DFT results

gallium nitride (GaN), calcium–fluorine defect pair (Ca_Ga–F_i), charge -2, Cs symmetry, local vibrational mode: the 8th highest of 8 found about its light atoms, in a phonon gap / DFT-r2SCAN (remark: further local modes may be missing) / proportion of the vibrational mode's kinetic energy localised on the fluorine of the defect 0.40 / fraction of the mode's kinetic energy on a Ga atom 2.00 Å from the defect's F atom (larger fraction of 2 such atoms) 0.09 / fraction of the mode's kinetic energy on a Ga atom 2.00 Å from the defect's F atom (smaller fraction of 2 such atoms) 0.09 / squared amplitude of the normalized mass-weighted eigenvector on a Ca atom 2.07 Å from the defect F 0.08 / mode kinetic energy fraction on N at 2.40 Å from the defect's F 0.05 / vibration angle of the defect's F atom with respect to the c-axis 41 degrees
4H-SiC (P6_3mc), magnesium–vacancy defect pair (Mg_Si–Va_C), 4H polytype, charge -2, Cs symmetry, local vibrational mode: the 2nd highest of 3, mostly of atoms other than the defect's Mg, in a phonon gap / DFT-r2SCAN / fraction of the mode's kinetic energy on a C atom 2.10 Å from the defect's Mg atom (larger fraction of 2 such atoms) 0.31 / fraction of the mode's kinetic energy on a C atom 2.10 Å from the defect's Mg atom (smaller fraction of 2 such atoms) 0.23 / proportion of the vibrational mode's kinetic energy localised on the magnesium of the defect 0.05
CaF2 (Fm-3m), O on F's site next to Y on Ca's site, charge 0, C3v symmetry, local vibrational mode: the highest of 2, mainly a stretch of Y-O / DFT-r2SCAN / proportion of the vibrational mode's kinetic energy localised on the oxygen of the defect 0.79 / squared amplitude of the normalized mass-weighted eigenvector on an Y atom 2.10 Å from the defect O 0.06 / angular deviation from ⟨111⟩ of the motion of the oxygen atom in the defect 0 degrees
zinc oxide (ZnO), silver–lithium defect pair (Ag_Zn–Li_i), charge 0, Cs symmetry, local vibrational mode: the 3rd highest of 6, in a phonon gap / DFT-r2SCAN / mode kinetic energy fraction on Ag at 2.52 Å from the defect's Li 0.02